crystal  system  method  remark  result
C dangling bond (three Si back bonds) near the interface of SiO2 with the polar faces of 4H-SiC  d = 0.9 Å into 4H-SiC, interface 2: SiO2/C-face 4H-SiC(000-1)  HISS  one site in one model; one charge is only metastable; the same calculation in HSE06 failed its lab check  transition level above valence band of 4H-SiC (+1/0) -0.08 eV
an O vacancy near the interface of Al2O3 on 4H-SiC(0001)  5.9 Å into the amorphous Al2O3 from interface 1, the Si face, (0001), of 4H-SiC against Al2O3, at a site bonded to 3 Al  TASK  one site in one model; a metastable level in HSE06; includes a wider rearrangement of the stack; not converged with the cell's size; a lower structure may be missing; the same calculation in HSE06 missed its lab check  transition level above valence band of 4H-SiC (+2/+1) 2.40 eV